Computed values

AlV6Zn [Pm-3, cubic] by r2SCAN → density of states N(E) averaged over approximately EF ± 0.2 eV 1.737 states/eV per atom
Au2BaInSn [I-4m2, tetragonal] by r²SCAN+SOC → formation energy per atom -0.64 eV per atom
AlB3N3P [R3m, rhombohedral] by AM05 → computed band gap 0.00 eV
IrRbSe2 [R3m, rhombohedral], in the unit cell of KIrSe2 by HSE06 → computed band gap 2.00 eV